First-principles data

According to r2SCAN+rVV10, the reaction [C6H6N]* + GaMe3 → Me* + [C6H6N]GaMe2 (GaMe3 = trimethylgallium) at a full inhibitor layer of aniline (bound by aniline + OH* → C6H6N* + H2O; 4.5 per nm²), less one molecule per cell, on amorphous Al2O3 with 7.2×10¹⁴ OH/cm² (surface cell area 1.11 nm²) (remark: an unconfirmed saddle; one patch of a glass that a learned potential made; the slab has a lower form) has a Bader charge of the reacting Al atom at the transition state of 2.52 e, a Bader charge of the reacting N atom at the transition state of -1.53 e, a Bader charge of the reacting Ga atom at the transition state of 1.38 e and a Bader charge of the reacting C atom at the transition state of -0.72 e.